Calculated properties

formula & case & theory & remark & change in adsorption energy from the clean surface (positive if weaker) [eV] \\
\hline
Ir(C$_{2}$H$_{4}$)$_{2}$(O2C5H7) adsorbed on Zn-precovered Ir(111) at 15.5 Zn nm⁻² & 1.61 nm² cell, acac: acetylacetonate & RPBE//rev-vdW-DF2 & the same calculation in rev-vdW-DF2 missed its lab check on clean surfaces; it may split as it lands; it binds differently on the clean surface & 0.12 \\
hydrogen adatom on (CH$_{3}$)$_{3}$CN-precovered molybdenum (321) (3.0 × 10¹⁴ (CH$_{3}$)$_{3}$CN per cm²) & supercell area of 1.67 nm² & r2SCAN+rVV10//rev-vdW-DF2 & the same calculation in rev-vdW-DF2 missed its lab check on clean surfaces; the layer has a lower arrangement that the search missed; the search may have missed a lower arrangement of the layer; the clean surface's cell may differ in width & -0.09 \\
(CH$_{3}$)$_{3}$CNH$_{2}$ on Rh(111) + 2.5 Me-amd/nm² precoverage & 1.57 nm² cell, Me-amd: N,N'-dimethylacetamidinate & r2SCAN+rVV10//rev-vdW-DF2 & the same calculation in rev-vdW-DF2 missed its lab check on clean surfaces; the slab's lower magnetic state isn't used; the clean surface's cell may differ in width & 0.31 \\
HCOOH on Ru(0001) + 3.1 Me-amd/nm² precoverage & 1.59 nm² cell, Me-amd: N,N'-dimethylacetamidinate & rev-vdW-DF2 & this method missed its lab check on clean surfaces; the clean surface's cell may differ in width; it binds differently on the clean surface & 0.38 \\